| Compound | Functional | Nearest surface Al distance from adsorbate Ni [Å] | Shortest bond from adsorbate Ni to surface Ni [Å] | Nearest surface Al distance from adsorbate C [Å] | Maximum C-C bond length within the adsorbate [Å] | Longest nickel-carbon bond length in the adsorbate [Å] |
|---|---|---|---|---|---|---|
| Ni(CH2CHCH2)Cp adsorbed on Al-terminated NiAl(100) | rev-vdW-DF2 | 2.32 | 2.68 | 2.04 | 1.56 | 2.17 |